First-principles data

According to DFT (PBE), tantalum phosphide (P-6m2, #187) has an elastic modulus C33 of 426.4 GPa and an elastic modulus C44 of 201.1 GPa.

According to DFT (PBE), Al1 In2 N8 Sc3 Y2 (Pmm2, #25) has a mean Al–neighbor distance (6 nearest neighbors) of 2.214 Å.

According to DFT (PBEsol), C1 N1 Nb1 Zr1 (R3m, #160) has a D(E) averaged from about 0.4 eV below to about 0.4 eV above EF of 0.332 states/eV per atom.

At the DFT (PBE) level, the (100) surface of Co2 Hf1 Si2 (I4/mmm, #139) (7.4 Å thick layer) shows a work function of 4.62 eV.

At the EAM (force field) level, the (001) surface of Pt1 W1 (Pmma, #51) (5.0 Å thick layer) shows a surface energy γ of 1.86 J/m2.

According to MACE-MPA-0 (machine-learned potential), the (100) surface of In1 O3 Sc1 (C2/m, #12) (5.7 Å thick layer) has a surface energy γ of 0.84 J/m2.

At the DFT (r2SCAN) level, the (11-20) surface of silver aluminium telluride (R-3m, #166) (6.1 Å thick layer) (remark: doubtful: it includes the strain energy of another functional's geometry) shows a surface energy γ of 0.51 J/m2.

At the PBE+D3(BJ) level, the (100) surface of Al1 Ga1 N2 (P-4m2, #115) (7.9 Å thick layer) shows a conduction band minimum below the vacuum level of 3.64 eV.